Simulation summary

1. hexagonal Ge2Sb2Te5 [P-3m1]: GLLB-SC calculated minimum vertical band gap 0.507 eV [experiment: optical gap 0.5 eV (hexagonal)]
2. CdZn$_{4}$S$_{3}$Se$_{2}$ [R3m, #160]: HSE06 calculated minimum vertical band gap 2.385 eV
3. ScN [P6$_{3}$mc, #186], in the unit cell of GaN: HSE06 calculated minimum vertical band gap 4.376 eV [experiment: unstrained ScN (rock-salt, Fm-3m): smallest direct gap 2.1 eV]
4. Ge$_{2}$SiN$_{4}$ [I-42d, #122], (001) plane strained biaxially by +2%: r2SCAN calculated minimum vertical band gap 2.913 eV